Within PBEsol, a neutral Br monovacancy in PtCs2Cl2Br2 (Pmm2) (28-atom cell) is found to have a net spin moment of the cell of 1 μB and a largest spin moment on one atom of 0.490 μB.

Within r2SCAN+SOC, a (111)-oriented Al2Y6N surface (Fm-3m) (16.4 Å film) is found to have a calculated band gap of 0.00 eV.

Within HSE12s, a (010)-oriented Ga3Ag3Ca surface (P2_1/m) (4.4 Å film) is found to have a density of states within about 0.2 eV of the Fermi level of 0.415 states/eV per atom.

The neutral P self-interstitial in ordered In0.125Al0.875P0.25As0.75 (Pm) (32-atom cell) was studied in MGGAC, where its calculated widest gap near the Fermi level equals 0.618 eV and its calculated gap between filled and empty levels equals 0.000 eV.

Within r2SCAN+rVV10, Fe substituting for Mo (site 2 of 2) in Mo3Ru5 (P-6m2) (8.33% Fe) is found to have a density of states within about 0.4 eV of the Fermi level of 0.899 states/eV per atom.

Within LDA, a neutral O interstitial in SnGe9 (Imm2) (30-atom cell, Ge-rich) (remark: doubtful: it includes the strain energy of another functional's geometry) is found to have a formation energy of -1.93 eV.

Within LDA, a (100)-oriented Ga2Cu2Y surface (P4/nmm) (6.1 Å film) is found to have a work function of 4.18 eV.

SnCdNa2Cl6 (R3) was studied in r²SCAN, where its calculated widest gap near the Fermi level equals 3.170 eV and its calculated gap between filled and empty levels equals 3.170 eV.

Within HSE06, Zr5GaSn2 (C2/c) is found to have a density of states within about 0.4 eV of the Fermi level of 0.716 states/eV per atom.

Within r²SCAN, a (11-20)-oriented HgCaBr2 surface (R-3m) (6.2 Å film) is found to have an ionization potential of 5.60 eV.

InGaAl2BSb5 (Cm) was studied in PET-MAD-S 1.6 (machine-learned potential), where its bulk modulus equals 55 GPa.

Au replacing Ag in AgPdLa2Ge2 (P-6m2) (11.1% Au) was studied in TASK, where its density of states within about 0.4 eV of the Fermi level equals 0.526 states/eV per atom.

The (110) surface of Ba2Sn3O8 (C2/m) (17.1 Å film) was studied in r²SCAN, where its ionization potential equals 5.07 eV.

Within HSE06, a (10-10)-oriented PbCuY surface (P6_3mc) (15.8 Å film) is found to have a work function of 4.36 eV.

Within PBEsol, a (100)-oriented Mn2BaGe2 surface (I4/mmm) (6.0 Å film) is found to have a work function of 3.38 eV.

Au replacing Cu (next to 4 Ag, 4 Ni and 4 Sn) in Sn4Cu2Ag7Ni3 (Pm) (1 in 4) was studied in WC, where its density of states within about 0.4 eV of the Fermi level equals 0.444 states/eV per atom.

Within HSE06+BSE, BaSr2V2O8 (R3m) is found to have a binding energy of the lowest direct exciton of 2.016 eV, an energy of the lowest bright exciton of 4.038 eV and a refractive index at 589 nm with excitons of 1.981.

Within r2SCAN+SOC, ordered Cs0.5K0.5C (Pnma) (remark: doubtful: it includes the strain energy of another functional's geometry) is found to have a formation energy of 0.08 eV/atom.

Within PBEsol, a neutral Ge vacancy (site 2 of 3) in SnGe7 (R3) (32-atom cell) is found to have a density of states within about 0.4 eV of the Fermi level of 0.290 states/eV per atom.

a (010)-oriented CrTi2CN2 surface (Immm) (8.3 Å film) was studied in HISS, where its density of states within about 0.2 eV of the Fermi level equals 0.116 states/eV per atom, its spin polarisation near the Fermi level equals -18.33 % and its largest spin moment on one atom equals 3.046 μB.

Within r²SCAN, CrAsSe (P213) is found to have a largest spin moment on one atom of 3.072 μB.

Within r²SCAN, Zn3Ca2Ge (Pmc2_1) is found to have a formation energy of -0.45 eV/atom.

Within PBEsol, V substituting for Mo in Na3MoCl6 (P-31c) (1 in 4) is found to have a substitution energy of -1.51 eV.

Within MACE-MPA-0 (machine-learned potential), Ca4SnGeTe6 (C2/m) is found to have a formation energy of -1.15 eV/atom.